| Compound | Symmetry | Case | Theory | Remark | Result |
|---|---|---|---|---|---|
| ordered Hg0.2Zn0.8Te | #8 | neutral Hg antisite on the Te site (HgTe) (site 1 of 5), supercell of 30 atoms | PBE | - | computed energy gap between occupied and unoccupied states 0.000 eV |
| ordered In0.2Ga0.8As | #8 | Be on the Ga site (BeGa) (site 3 of 4), 1 of 12 replaced | PBE | - | computed energy gap between occupied and unoccupied states 0.000 eV |
| Ru4GeSi3 | R3 | As substituting for Ge, 1 in 4 | LDA | - | computed energy gap between occupied and unoccupied states 0.000 eV |
| ordered Sn0.5Ge0.5O2 | #65 | vanadium on the Sn site, 1 of 4 replaced | PBEsol+U | - | computed energy gap between occupied and unoccupied states 1.623 eV |
| ordered AlP0.5As0.5 | #160 | neutral Al antisite on the As site (AlAs), in-plane biaxial strain of +1.2%, (0001) orientation (pseudocubic {111}), 28-atom simulation cell | r2SCANh | - | computed energy gap between occupied and unoccupied states 0.793 eV; net μ_spin per cell 2 Bohr magnetons; maximum local spin moment 0.167 Bohr magnetons |
| GaLiTe2 | #160 | Hg on the Li site (HgLi), Hg doping level: 7.69% | PBE | - | computed energy gap between occupied and unoccupied states 0.000 eV |
| ordered Cd0.5Hg0.5S0.5Te0.5 | #160 | As on the S site (AsS), 1 of 7 replaced | PBE+D4 | - | computed energy gap between occupied and unoccupied states 0.000 eV |
| SnZrSr2O6 | #87 | N on the O site (NO) (6-fold site), N doping level: 16.7% | r2SCAN | doubtful: the cell's symmetry or starting geometry may have kept it from a lower structure | computed energy gap between occupied and unoccupied states 0.000 eV |